DFT results

barium hexafluorostannate [R-3, no. 148] | DFT (LDA) | theoretical bandgap energy 5.31 eV
D03 Cu3Al, [001] axis strained uniaxially by +2% | DFT-PBEsol | theoretical bandgap energy 0.00 eV
SrMgPt2Al [I-4m2] | DFT-HSE06 | theoretical bandgap energy 0.00 eV
YZrTi2P2 [I4mm], on the lattice of ScZrTi2P2 | DFT-HSE06 | theoretical bandgap energy 0.00 eV